First-principles data

With AM05, we obtain for Zn₇S₂Se₃Te₂ (space group R3m, #160) (remark: doubtful: it includes the strain energy of another functional's geometry) an enthalpy of formation of -0.6 eV/atom.